Simulation summary

## CCHCH2CHC adsorbed on Ir(111)
rev-vdW-DF2 results
shortest interfacial C–Ir bond, adsorbate C to surface Ir: 1.99 Å
largest C-C bond length inside the adsorbate: 1.51 Å
d_max(C-H) within the adsorbate: 1.11 Å